| compound | space group | system | lab value | method | remark | result |
|---|---|---|---|---|---|---|
| Co₃RhAl₄ | #229 | constrained to the Ru₃RhAl₄ lattice | - | GGA-PBE | - | near-Fermi-level density of states (DOS, window half-width ≈ 0.2 eV) 0.504 states/eV per atom; polycrystalline shear modulus in the Voigt-Reuss-Hill approximation 68.19 GPa; E_Hill 168.9 GPa; single-crystal elastic constant C11 168.6 GPa; single-crystal elastic constant C12 77.47 GPa; single-crystal elastic constant C44 89.37 GPa |
| CdMnS2 | C2/m | +2% biaxial strain in the (001) plane | - | GGA-PBE | - | distance from Cd to its farthest first-shell neighbor 2.777 angstrom; strain along the (001) plane normal -1.461 % |
| ReO3-type WO₃ | - | - | WO3 (P21/c): electron mass = 0.9 m_e (298 K, approximate value) | vdW-DF-C09 | doubtful | average electron effective mass 0.22 m_0 |
| CoPt₂Ni₂Si₄ | #156 | uniaxial strain ε = +1% along [0001] | - | GGA-PBEsol | - | theoretical band gap 0.0 eV |
| Cd5S3Se2 | I-4m2 | - | - | r²SCAN | - | polycrystalline shear modulus in the Voigt-Reuss-Hill approximation 16.25 GPa; E_Hill 44.51 GPa; single-crystal elastic constant C11 84.54 GPa; single-crystal elastic constant C12 35.57 GPa; single-crystal elastic constant C13 50.77 GPa |
| ZrTi3O8 | P-4m2 | - | - | HSEsol | - | theoretical smallest direct gap 3.562 eV |
| half-Heusler TaFeSb | - | ε_biax = +0.5% in the (001) plane | - | GLLB-SC | - | theoretical smallest direct gap 2.380 eV |
| MnNi₂Si | #225 | - | - | GGA-PBE | - | net magnetic moment μ 0.9 μ_B/atom |
| InAlGa₃Sb₅ | #6 | uniaxial strain ε = +2% along [001] | - | GGA-PBEsol | - | lattice parameter a 7.550 angstrom; unit-cell parameter b 4.395 angstrom; c 18.46 angstrom; density 5.258 g/cm3; mean distance to the closest neighbouring atom 2.684 angstrom; minimum distance from Sb to its nearest neighbors 2.667 angstrom |
| Hf2NbCN2 | Imm2 | - | - | r²SCAN | - | density 11.76 g/cm3; mean distance to the closest neighbouring atom 2.228 angstrom; lattice parameter a 3.191 angstrom; unit-cell parameter b 4.510 angstrom; c 9.616 angstrom; mean distance d_avg of the 6 nearest atoms from the Nb site 2.275 angstrom |
| Cs₂BiSbO₄ | #5 | ordered, space group C2, 33% unlike pairs | - | PBE+D3(BJ) | doubtful: it includes the strain energy of another functional's geometry | ΔH_f -1.5 eV per atom |
| Sr₂IrO₂S₂ | #44 | - | - | vdW-DF-C09 | - | mean atomic volume 18 Å³ per atom |
| ordered In₀.₅Ga₀.₅N | #156 | ε_biax = +2.4% in the (0001) plane | - | GGA-PBE | doubtful: the gap is so narrow that the bands may be inverted | directionally averaged hole effective mass (harmonic mean) 0.147 m_0 |
| α-quartz GeO₂ | - | - | band gap = 6.6 eV (hexagonal, quartz type) | GGA-PBE | - | theoretical band gap 3.2 eV |
| SnSi2O6 | C2 | - | - | mBJ | - | theoretical band gap 5.5 eV |
| In₃Ga₂P₄As | #160 | - | - | GGA-PBE | - | mean atomic volume 25 Å³ per atom |
| K₆TaNbO₁₆ | #5 | ε_biax = -2% in the (001) plane | - | GGA-PBE | - | average electron effective mass 3.81 m_0 |
| NaCl | #194 | hexagonal wurtzite as starting point | - | PET-OMat-S+D3(BJ) (machine-learned potential) | - | ΔE relative to the B1 phase 76.40 meV/atom |
| ordered CdS₀.₅Se₀.₅ | #123 | - | - | PET-OMat-S (machine-learned potential) | - | mean atomic volume 22 Å³ per atom |
| Hf2TiCN2 | P3m1 | - | - | GGA-PBE | - | ΔH_f -1.5 eV per atom |
| RuCoAl₂ | #107 | - | - | GGA-PBEsol | - | mean atomic volume 12 Å³ per atom |
| SnSi₅ | #36 | constrained to the GeSi₅ lattice | - | GGA-PBE | - | mean distance to the closest neighbouring atom 2.341 angstrom; mean distance d_avg of the 4 nearest atoms from the Sn site 2.533 angstrom |
| Tl4C3 | R-3m | - | - | PET-MAD-S 1.6 (machine-learned potential) | - | polycrystalline shear modulus in the Voigt-Reuss-Hill approximation 35.41 GPa; E_Hill 90.67 GPa; single-crystal elastic constant C11 142.2 GPa; single-crystal elastic constant C12 62.97 GPa; single-crystal elastic constant C13 32.81 GPa; single-crystal elastic constant C33 97.94 GPa |
| CdSe | #154 | - | CdSe (P63mc): shear modulus = 15.3 GPa, Young's modulus = 42 GPa | PET-MAD-S 1.6 (machine-learned potential) | - | polycrystalline shear modulus in the Voigt-Reuss-Hill approximation 19.11 GPa; E_Hill 50.21 GPa; single-crystal elastic constant C11 64.91 GPa; single-crystal elastic constant C12 26.30 GPa; single-crystal elastic constant C13 36.41 GPa; single-crystal elastic constant C33 82.75 GPa |